DFT results

compound; case; theory; remark; log10 of the uptake rate ratio of Pt(111) to SiO2 at 250 °C; log10 of the uptake rate ratio of Pt(111) to SiO2 at 400 °C
bare Pt(111) surface relative to amorphous SiO2 with 4.1 OH nm⁻²; "initial uptake of MoCl5 after the inhibitor trimethoxy(propyl)silane (100 Pa; a full layer wherever it stays), precursor gas at 10 Pa"; transition-state theory on optB88-vdW//r2SCAN+rVV10 (no better than guessing on published processes); "r2SCAN+rVV10 missed its lab check on sticking probabilities; first steps on ideal surfaces, not a film's selectivity; one patch of a glass that a learned potential made; the slab has a lower form; this approach missed its lab check on selectivity; uptake on Pt(111) is rough; uptake on SiO2 may be too low"; 21.3; 17.4